Computed values

Calculations on the neutral La self-interstitial in La3Ru2Zn9 [C2/m] (28-atom simulation cell, with respect to the elemental phases) with DFT-HSE06 (remark: doubtful: it includes the strain energy of another functional's geometry) yield a ΔEf of 2.43 eV.
Calculations on P2ScZr [R-3m] with DFT-r2SCAN yield a density of states N(E) averaged over approximately EF ± 0.4 eV of 0.353 states/eV per atom.
Calculations on Al3InN4 [Cmmm] with DFT-HSE06 yield a theoretical max. energy gap near EF of 4.393 eV and a theoretical ε(lowest unoccupied) − ε(highest occupied) of 4.393 eV.
Calculations on the neutral Pd vacancy in Ag5Pd2 [C2/m] (in the silver-rich limit, using a cell of 28 atoms) with DFT-r2SCAN yield a ΔEf of 0.77 eV.
Calculations on CaCu2Ga3 [P6/mmm] with DFT (LDA) yield a density of states N(E) averaged over approximately EF ± 0.4 eV of 0.262 states/eV per atom.
With DFT-r2SCAN, we obtain for Al3In3Ti2 [Pmmm] a volume per atom of 18.2 Å3/atom.
Calculations on neutral Zr on the Mg site (site 1 of 5) in CaMg14Zr [P4/mmm] (32-atom simulation cell, with respect to the elemental phases) with r²SCAN-L (remark: doubtful: it includes the strain energy of another functional's geometry) yield a ΔEf of 0.03 eV.
Calculations on Cl3V [P-31m] with DFT (LDA) yield a density of states N(E) averaged over approximately EF ± 0.2 eV of 1.039 states/eV per atom, a spin polarization ratio near the Fermi energy of 100 % and a maximum site-projected spin moment of 1.821 μB.
Calculations on InMgRh2 [Fm-3m] with OFR2 yield a density of states N(E) averaged over approximately EF ± 0.2 eV of 0.338 states/eV per atom and an average Fermi velocity of 6.905 10⁵ m/s.
Calculations on O7Sc2Si2 [P21/c] with mBJ yield a theoretical band gap of 5.82 eV.
Calculations on the neutral Y self-interstitial in Ga2YZn [P4/mmm] (supercell size: 32 atoms) with r²SCAN+rVV10 yield a density of states N(E) averaged over approximately EF ± 0.4 eV of 0.408 states/eV per atom.
Calculations on the (010) surface of AgInSe2 [Pna21] (17.1 Å film) with LAK yield an electron affinity (EA) of 4.51 eV.
Calculations on stannite Cu2ZnGeSe4 [I-42m] with HISS yield a theoretical ε(lowest unoccupied) − ε(highest occupied) of 1.424 eV.
With HISS, we obtain for the (010) surface of MgPdF4 [Cmmm] (10.0 Å film) a density of states N(E) averaged over approximately EF ± 0.2 eV of 0.273 states/eV per atom.
Calculations on the neutral La self-interstitial in La4Rh3 [I-43d] (supercell size: 28 atoms) with HSEsol (remark: doubtful: the average over energy may be far from the value at the Fermi level itself, and can even change the other way) yield a density of states N(E) averaged over approximately EF ± 0.4 eV of 0.554 states/eV per atom.
Calculations on a (110)-oriented surface of Mg2RhZr [P4mm] (4.6 Å thick film) with rMS-RPBEl yield a work function Φ of 3.62 eV.
Calculations on a (11-20)-oriented surface of NiSi2Sr [R3m] (5.8 Å thick film) with DFT-r2SCAN yield an average nearest-neighbour interatomic distance of 2.484 angstrom, a z_max − z_min of the slab's atomic positions of 4.569 angstrom and a shortest interatomic distance of 2.269 angstrom.
With DFT-HSE06, we obtain for the neutral Al vacancy in AlRh3Zn2 [Cmmm] (36-atom simulation cell, with respect to the elemental phases) (remark: doubtful: it includes the strain energy of another functional's geometry) a ΔEf of 5.32 eV.
Calculations on a (100)-oriented surface of P4SY5 [I4/m] (8.8 Å thick film) with DFT-r2SCAN yield a surface energy of 1.13 J m-2.
With DFT-PBEsol, we obtain for the (001) surface of LiTiSi2O6 [C2/c] (7.4 Å film) (remark: doubtful) an electron affinity (EA) of 5.01 eV.
With DFT-HSE06, we obtain for a neutral Ti vacancy (site 3 of 3) in Ti7TaC4 [R3m] (24-atom cell, from the pure elements) (remark: doubtful: it includes the strain energy of another functional's geometry) a ΔEf of 4.87 eV.
With r²SCAN+D3(BJ), we obtain for a neutral Se-on-Sn antisite (site 2 of 2) in TaTi2Sn2Se10 [P3m1] (45-atom cell) a density of states N(E) averaged over approximately EF ± 0.4 eV of 0.295 states/eV per atom.
With DFT-HSE06, we obtain for Ba2O6SrW [C2/m] an a-axis lattice constant of 10.42 angstrom, a cell length b of 6.030 angstrom, a lattice parameter c of 6.120 angstrom, a density ρ of 6.763 g cm⁻³, an average nearest-neighbour interatomic distance of 2.124 angstrom and a lattice parameter β (conventional cell) of 124.9 °.
With DFT-r2SCAN, we obtain for neutral Ni on the Ge site in CaGe2NiRu [I-4m2] (supercell size: 25 atoms) a density of states N(E) averaged over approximately EF ± 0.4 eV of 0.510 states/eV per atom.
Calculations on a Bi substitutional on Ca in beta-Ca3N2 (on 1 of 18 sublattice sites) with DFT-HSE06 (remark: doubtful: it includes the strain energy of another functional's geometry) yield a substitution energy of 2.83 eV.
Calculations on a P substitutional on N (7-fold site) in Li4N6Si2Sr3 [C2/m] (on 1 of 18 sublattice sites) with DD-r²SCANH yield a theoretical max. energy gap near EF of 3.847 eV and a theoretical ε(lowest unoccupied) − ε(highest occupied) of 3.847 eV.
Calculations on As4CrMo [Cm] with DFT (LDA) yield a density of states N(E) averaged over approximately EF ± 0.4 eV of 0.530 states/eV per atom.
Experiment gives P2SnZn (I-42d) a band gap of 1.45 eV (298 K). With DSH, we obtain for chalcopyrite P2SnZn [I-42d] a theoretical max. energy gap near EF of 1.786 eV and a theoretical ε(lowest unoccupied) − ε(highest occupied) of 1.786 eV.
With DFT (LDA), we obtain for a vanadium substitutional on Mo in alpha-MoO3 [Pnma] (dopant: V, 25%) (remark: doubtful: the moment doesn't fit the electron count, so bands are partly filled on this k-mesh) a total magnetization of the cell of 0.837 μB and a maximum site-projected spin moment of 0.366 μB.
With r²SCAN+SOC, we obtain for a (10-10)-oriented surface of CuPt3Y2 [P63/mmc] (4.7 Å thick film) a work function Φ of 3.55 eV.
With DFT (LDA), we obtain for the neutral Zr vacancy in a sheet of I2Zr (supercell size: 36 atoms) (remark: doubtful: the moment doesn't fit the electron count, so bands are partly filled on this k-mesh) a total magnetization of the cell of 0.574 μB and a maximum site-projected spin moment of 0.120 μB.
Calculations on BaO12Ru2SrTe2 [C2] with SevenNet-l3i5 (machine-learned potential) yield an enthalpy of formation of -1.51 eV per atom.